Simulation summary

hybrid DFT (HSE06) run on HfTi3P2 (I4mm) (remark: without LO-TO splitting) finished: highest optical phonon frequency at Γ = 419 cm-1
DFT-PBEsol run on BeCd2ZnTe4 (I-4) finished: volume = 29.0 Å³ per atom
TASK run on Mg3Mn2HgS6 (P3m1) (remark: not the ground state) finished: total magnetic moment per atom = 0.83 Bohr magnetons per atom
PET-OMat-S (machine-learned potential) run on MnSc2S2Se2 (P1) finished: volume = 27.4 Å³ per atom
hybrid DFT (HSE06) run on Co4Al4SiGe (C2/m) finished: ΔH_f = -0.27 eV atom⁻¹
PET-OMAD-S (machine-learned potential) run on Zr2S (P63/mmc), +0.75% strain applied along the [0001] axis (remark: without LO-TO splitting) finished: highest optical phonon frequency at Γ = 321 cm-1
DFT-PBEsol run on NiCu4 (I4/m), ε_biax = +1.2% in the (001) plane (remark: without LO-TO splitting) finished: highest optical phonon frequency at Γ = 244 cm-1
PET-OMat-S (machine-learned potential) run on LuSc2S3 (P-3m1) finished: B_0 = 99 GPa
PET-MAD-S 1.6 (machine-learned potential) run on PbSi3CGe3 (Pmm2) finished: lowest zone-centre optic mode frequency (negative when imaginary) = 79.48 cm-1
DFT-PBEsol run on TaMo2Si2C5 (P3m1) finished: lowest zone-centre optic mode frequency (negative when imaginary) = 57.26 cm-1
DFT-PBEsol run on Tl2S (P-3m1) (remark: doubtful: it relaxed to a cell whose proportions differ from the given one's by over 8%) finished: lowest zone-centre optic mode frequency (negative when imaginary) = 50.69 cm-1
SCAN+rVV10 run on Mg4ZnO5 (I4/mmm) finished: calculated band-gap energy = 3.40 eV
DFT (r2SCAN) run on HgZn4Se3Te2 (R3m) finished: volume = 26.2 Å³ per atom
r²SCAN+SOC run on HfSi5Mo2Ru4 (I4/mmm) finished: electronic DOS in a window of about ±0.4 eV centered on the Fermi energy = 0.478 states/eV per atom
hybrid DFT (HSE06) run on NaFeS3 (R-3), -1% biaxial strain in the (0001) plane finished: volume = 18.8 Å³ per atom
DFT-PBEsol run on FrRbSe3S (Cm) (remark: doubtful: the cell and its end members may not have kept one structure) finished: mixing energy relative to FrRbSe4 and FrRbS4 in the C2/m structure = 10.71 meV atom⁻¹